Computed values

B2GP-PLYP-D3(BJ)//ωB97X-D3(BJ) predicts that the gas-phase dissociative ionization e⁻ + CoCp(CO)(SMe2) → CoCp(CO)⁺ + Me2S + 2 e⁻ (remark: not checked against measurements; the double hybrid and the other functionals disagree; a ground state's spin is unsure) has an Eth (thermochemical, 0 K) of 9.40 eV.